Simulation summary

| Formula | Space group | Method | Result | expt. |
|---|---|---|---|---|
| Pb₂Ti₆O | P3̄m1, no. 164 | r2SCAN meta-GGA | reflectivity (450 nm) 47 %; reflectivity (550 nm) 47 %; reflectivity (633 nm) 51 %; reflectivity (650 nm) 51 % | - |
| plutonium oxybromide | P4/nmm, no. 129 | r2SCAN meta-GGA | C11 122 GPa; C12 33.3 GPa; C13 16.3 GPa; C33 14.8 GPa; C44 17.2 GPa; C66 45.1 GPa | - |
| Ag₆TeS₂ | C2/c, no. 15 | r2SCAN shifted to the HSE06 gap | refractive index nearly perpendicular to (100) at a wavelength of 589 nm 3.80; refractive index (589 nm, 5° from c) 4.01; real part of the refractive index for E ∥ b at 589 nm 4.20 | - |
| Ir₆Sr₄O₁₉ | I23, no. 197 | HSE06 hybrid DFT | maximum magnitude of the atomic-sphere moment μ(Ir) 0.78 Bohr magnetons; maximum magnitude of the atomic-sphere moment μ(O) 0.13 Bohr magnetons | - |
| aluminum oxide | Pm, no. 6 | HSE06 hybrid DFT | calculated band gap 6.3 eV | Al2O3 (phase not stated): band gap 8.8 eV (direct) |
| GaTlSiO₄ | P6₃, no. 173 | r2SCAN meta-GGA | effective mass of electrons 0.80 m_0 | - |
| InAg₂PtSc₄ | R3̄m, no. 166 | r2SCAN meta-GGA | V/N 20 Å3/atom | - |
| Ta₂Zr₃Ge₃ | P6₃/mcm, no. 193 | r2SCAN meta-GGA | plasma energy 2.62 eV; rms electron group velocity at EF 3.00 ×10⁵ m/s; product of resistivity and mean free path 24.5 ×10⁻¹⁶ Ω m²; ωp,min 2.02 eV; largest principal value of ωp 3.54 eV; ρλ along the most favorable axis 16.4 ×10⁻¹⁶ Ω m² | - |